DFT results

Formula; Space group; Theory; Result
MoGeSi; P-62m; PBEsol; "volumetric mass density 7.297 g cm⁻³; mean nearest-neighbour distance 2.535 Å; lattice parameter a 6.839 Å; lattice parameter c 3.315 Å; mean distance between the molybdenum site and the 12 closest atoms 2.805 Å"
Mn2Fe4Al5Sn; Imm2; r2SCAN; "volumetric mass density 5.087 g cm⁻³; mean nearest-neighbour distance 2.526 Å; lattice parameter a 5.033 Å; cell length b 8.603 Å; lattice parameter c 8.848 Å; Sn–neighbour distance averaged over the 6 closest atoms 2.640 Å"